Calculations on the Al₂PAs(11-20) surface (#160) (d_slab = 3.9 Å) with RPBE yield a calculated bandgap energy of 2.14 eV.
With optB88-vdW, we obtain for the (010) surface of Pt2GeSi (P21/m) (5.5 Å film) a calculated bandgap energy of 0.00 eV.